Task: estimate the PBEsol on r²SCAN+rVV10 geometries result for a free-standing (110) film of 6 cation layers cut from rutile (P42/mnm) TiO2 (2×1 cell, bare) (remark: not checked against measurements; these methods wrongly put other TiO2 phases below rutile).
Answer: relative energy with respect to the bulk rutile phase (P42/mnm) 110.0 meV per cation